| Crystal | Space group | Case | Method | Result | measured |
|---|---|---|---|---|---|
| CrB4O6N | P63mc | - | r2SCAN+U | magnetic moment per atom 0.00 μB per atom | - |
| NiWSe2Cl2 | P3m1 | - | r2SCAN+rVV10 | shear modulus of elasticity 25 GPa; elastic modulus (E) 63 GPa | - |
| NaCuB3Se | I4/mmm | - | DFT-HSE06 | calculated Eg 1.18 eV | - |
| Mg2GeO4 | Imma | - | DFT-HSE06 | calculated minimum direct band gap 5.06 eV | Mg2GeO4 (spinel, Fd-3m): optical gap 5.1 eV (film, spectroscopic ellipsometry) |
| trigonal Ga6ON5 (10-10) surface | P3m1 | - | DFT-r2SCAN | surface energy 1.68 J m⁻² | - |
| cubic MnRuAl2 | Fm-3m | - | DFT-r2SCAN | mass density 6.43 g/cm3; energy relative to competing phases 38 meV/atom; cohesive energy Ec 4.72 eV per atom; D(EF) 0.42 per eV per atom | - |
| monoclinic Ba7Cd2Zn4Hf4O21 | Cm | - | DFT-r2SCAN | shear modulus of elasticity 37 GPa; elastic modulus (E) 97 GPa | - |
| PaOsSb3 | Pbcm | - | DFT-r2SCAN | magnetic moment per atom 0.00 μB per atom | - |
| stannite-type Ag2ZnGeS4 | - | - | r2SCAN, averaged at 300 K, over all directions | mean hole effective mass mh* 1.03 m_e | - |
| monoclinic Na3CaFe2(PO4)3 | C2/c | - | r2SCAN+U | bulk modulus B0 88 GPa | - |
| orthorhombic Ge4S5 | Cmcm | - | r2SCAN+D4 | shear modulus of elasticity 16 GPa; elastic modulus (E) 38 GPa | - |
| tetragonal PbAl2Te4 | I422 | - | r2SCAN+rVV10 with the gap of HSE06, with independent particles | film extinction coefficient at 248 nm 2.02; Re(ñ) of the film at 248 nm 2.41 | - |
| cubic Tl2AlHf(AsO4)3 | P2_13 | - | DFT-HSE06 | calculated Eg 5.30 eV | - |
| orthorhombic Cu3TaTe2Se2 | Cmm2 | temperature: 300 | Boltzmann equation in r2SCAN | average κL at room temperature (BTE, r2SCAN) 4.20 W/m-K; κ_lat along the lowest-conductivity axis (T = 300 K, BTE, r²SCAN) 4.01 W/m-K; κL anisotropy (max/min) at room temperature from the r²SCAN phonon BTE 1.09; mean ratio of phonon line width to phonon frequency at room temperature (DFT-BTE, r2SCAN) 1.63 %; off-diagonal share of the lattice thermal conductivity at room temperature from r2SCAN Boltzmann transport 1.19 % | - |
| orthorhombic B4CN2 | Imma | - | DFT-r2SCAN | mean atomic volume 6.4 Å³/atom | - |
| Pd2P3S | C2/c | wavelength: 630, thickness: 600, diameter: 10, bias: 0.5, gap: HSE06, bands: semilocal | HSE06, with r2SCAN's spin-orbit correction | calculated photodiode band gap 1.47 eV | - |
| trigonal Ba3Hf4Ta4O21 | P3c1 | temperature: 300, mass of: Ba, mass: 23.0 | Boltzmann equation in r2SCAN, with Ba's mass set to 23 | mean relative phonon linewidth at room temperature (BTE, r2SCAN, one element's mass changed) 4.43 %; share of κ_lat due to interband phonon tunnelling at room temperature (r2SCAN, Boltzmann equation, mass substitution on one element) 52.06 %; four-phonon contribution to the total scattering rate of heat-carrying phonons at room temperature with one element's mass modified (BTE, r2SCAN) 15.2 %; phonon MFP at 50% κL accumulation at room temperature from the r2SCAN BTE with the atomic mass of one element modified 14.3 nm | - |
| CdAsP | I212121 | temperature: 600, bands: hse06, carriers: electrons, doping: 19 | AMSET without the carriers' screening of phonons (r2SCAN's bands fitted to HSE06's, with spin-orbit coupling) | inverse electron lifetime due to polar phonons in the impurity-free crystal at 600 K 76.1 per ps; AMSET-predicted Seebeck coefficient α at 600 K for 10¹⁹ cm⁻³ electron doping -277 μV K⁻¹ | - |
| monoclinic Ag2HgSiTe4 | Pc | - | DFT-r2SCAN | mass density 6.27 g/cm3; energy relative to competing phases -8 meV/atom; cohesive energy Ec 2.64 eV per atom | - |
| tetragonal Ca4TlSn3 | P4/mmm | - | DFT-r2SCAN | ratio of the second-largest to the largest principal plasma energy 0.90; solar absorptance αs (flat surface) 28 %; visible light transmittance of a film 10 nm thick 51 %; Q_LSP (−ε′/ε″) at 800 nm 1.73; spectral reflectance at 800 nm 82 %; reflectance contrast between polarisations at 800 nm 8 points | - |
| orthorhombic MoO2F2 (001) surface | Cmcm | - | DFT-r2SCAN | surface energy 0.08 J m⁻² | - |
| triclinic Ni3Cu2P8 | P-1 | - | DFT-r2SCAN | enthalpy of formation -0.18 eV per atom | - |
| Te4S | P3221 | temperature: 300, bands: hse06, carriers: electrons, doping: 19 | phonons at Γ and the response to a field (r2SCAN+rVV10) | zero-frequency dielectric constant ε(0) given to AMSET 26.5; ħω_po 12 meV | - |
| orthorhombic Cu3Pt6SiB3S14 | P222_1 | - | DFT-PBEsol | enthalpy of formation -0.45 eV per atom | - |